First-principles data

zirconium titanate (C2/m), (1 0 0) face, film thickness 12.2 Å
functional: PBE
ionization energy: 7.19 eV

boron arsenide (P6̄m2), 2D sheet, 2 ML
functional: PBE
remark: doubtful
ionization energy: 4.99 eV